Compound; Space group; Case; Functional; Remark; Result
rhodium aluminide; Pm-3m; nickel impurity atoms dissolved, rich limits from the elemental reference phases or the onset of spontaneous vacancy formation, neglecting secondary compound phases; DFT-r2SCAN; this method missed its lab check; "equilibrium activation energy of diffusion by Al vacancies, from its most stable site (Rh-rich) 2.75 eV; equilibrium activation energy of diffusion by Al vacancies, from its most stable site (Al-rich) 6.68 eV"
AuAl2; Fm-3m; dissolved K, rich limits set by the pure elements or spontaneous vacancies, ignoring other compounds; PBEsol on r2SCAN geometries; "the same calculation in r2SCAN missed its lab check; may not be converged with the cell's size; this route is in doubt"; "equilibrium activation energy of diffusion by Al vacancies, from its most stable site (Au-rich) 1.05 eV; equilibrium activation energy of diffusion by Al vacancies, from its most stable site (Al-rich) 1.73 eV"